DFT results

r2SCAN meta-GGA run on diffusion of the pair of substitutional S and a vacancy on Si sites along the coincidence interface of C54 TiSi2(001) with N-terminated wurtzite AlN(000-1), matched at 4:9 surface cells, rotated by 0.1°, AlN strained by 2.5% and 1.9%, with a the shortest axis and c the longest (remark: this method missed its lab check; an idealized interface) finished: defect segregation energy with respect to bulk TiSi2 (negative = bound) = -2.09 eV
RPBE run on diffusion of the pair of substitutional Mo and a vacancy on Si sites along the (131) twin boundary in C54 TiSi2, with a the shortest axis and c the longest (remark: not checked against measurements) finished: defect segregation energy with respect to bulk TiSi2 (negative = bound) = -1.68 eV
RPBE run on diffusion of the interstitial H along the coincidence interface of C54 TiSi2(001) with Ta-terminated WC-type TaN(0001), matched at 7:19 surface cells, rotated by 4.2°, TaN strained by -1.2% and -1.8%, with a the shortest axis and c the longest (remark: the same calculation in r2SCAN missed its lab check; an idealized interface; not relaxed in its magnetic state) finished: defect segregation energy with respect to bulk TiSi2 (negative = bound) = -0.64 eV
RPBE run on diffusion of the interstitial N along the coincidence interface of C54 TiSi2(001) with Ti-terminated TiN(111), matched at 7:19 surface cells, rotated by 4.2°, TiN strained by -3.1% and -3.6%, with a the shortest axis and c the longest (remark: the same calculation in r2SCAN missed its lab check; an idealized interface; the host has moments that may be an artifact; not relaxed in its magnetic state; the interface was relaxed in a higher electronic state) finished: defect segregation energy with respect to bulk TiSi2 (negative = bound) = -2.26 eV